First-principles data

Crystal	Case	Functional	Remark	Segregation energy from the film center, negative if favorable [eV per Zn]
a free-standing (110) film of 6 cation layers cut from rutile (P42/mnm) SnO2	2×1 cell, bare, doped with 1 Zn for Sn and 1 O vacancy per 43 Å² cell, dopants in the outermost cation layer	LDA on r²SCAN+rVV10 geometries	the same calculation in r2SCAN+rVV10 missed its lab check	-1.668